Calculated properties

Q: What does LDA give for InGa₃P₂Sb₂ (space group R3m) (on the lattice of InGa3As2Sb2)?
A: The N(E) within ~0.2 eV of E_F is 0.041 states/eV per atom.

Q: What does PBEsol give for MoMnB₂ (space group I4₁md)?
A: The N(E) within ~0.2 eV of E_F is 0.479 states/eV per atom, the spin polarisation in the vicinity of the Fermi level is 2.73 % and the maximum local spin moment is 1.951 μB.

Task: estimate the LDA result for a freestanding sheet of TaS₂ (on the lattice of TaSe2).
Answer: N(E) within ~0.2 eV of E_F 0.636 states/eV per atom

Task: estimate the PBEsol result for CaRuO₂S (space group P4/mmm) (on the lattice of SrRuO2S).
Answer: N(E) within ~0.2 eV of E_F 0.636 states/eV per atom and spin polarisation in the vicinity of the Fermi level 14.35 %

Task: estimate the RPBE result for WReP₄ (space group Cm).
Answer: N(E) within ~0.2 eV of E_F 0.342 states/eV per atom

Task: estimate the revTPSS result for Fe3PtSeTe3 (space group P3m1) (remark: doubtful).
Answer: N(E) within ~0.2 eV of E_F 0.881 states/eV per atom

Task: estimate the r2SCAN result for CoPt₃Si₄ (space group Pm) (+1.5% shear strain between [010] and [001]).
Answer: N(E) within ~0.2 eV of E_F 0.247 states/eV per atom

Task: estimate the vdW-DF-C09 result for AuNiBi₂ (space group P3̄m1).
Answer: N(E) within ~0.2 eV of E_F 0.483 states/eV per atom, ⟨v_F⟩ 6.008 10⁵ m/s, Voigt–Reuss–Hill shear modulus 27.01 GPa, Hill-averaged Young's modulus 73.91 GPa, C11 126.4 GPa and C12 80.03 GPa

Task: estimate the PBEsol result for Al₄As₃ (space group R3̄m) (on the lattice of Sn4As3) (remark: doubtful).
Answer: N(E) within ~0.2 eV of E_F 0.397 states/eV per atom

Q: What does r2SCAN+SOC give for YPb3 (space group Pm-3m) (at 10 GPa)?
A: The N(E) within ~0.2 eV of E_F is 0.517 states/eV per atom and the ⟨v_F⟩ is 6.129 10⁵ m/s.

Q: What does LAK give for TiS (space group P63/mmc) (+3% uniaxial strain along [11-20]) (remark: doubtful: the average over energy may be far from the value at the Fermi level itself, and can even change the other way)?
A: The N(E) within ~0.2 eV of E_F is 0.630 states/eV per atom.

Task: estimate the PBEsol result for LaNiGa₂ (space group Cmmm) (+3.6% uniaxial strain along [010], other dimensions held).
Answer: N(E) within ~0.2 eV of E_F 0.710 states/eV per atom

Q: What does LDA give for 1T-PtSe₂ (space group P3̄m1) (-3% biaxial strain in the (0001) plane)?
A: The N(E) within ~0.2 eV of E_F is 0.256 states/eV per atom, the ⟨v_F⟩ is 4.577 10⁵ m/s, the elastic strain energy is 23.88 meV per atom and the average of the two in-plane principal stresses (tension taken as positive) is -6.474 GPa.

Task: estimate the PBE result for WTiSi2 (space group Pmc21) (+1% uniaxial strain along [001]).
Answer: N(E) within ~0.2 eV of E_F 0.711 states/eV per atom

Task: estimate the PBE+rVV10L result for TiMoN₂ (space group P6₃/mmc) (+1% biaxial strain in the (0001) plane).
Answer: N(E) within ~0.2 eV of E_F 0.427 states/eV per atom

Task: estimate the LAK result for Nb₆TlIn (space group Pm3̄).
Answer: N(E) within ~0.2 eV of E_F 1.313 states/eV per atom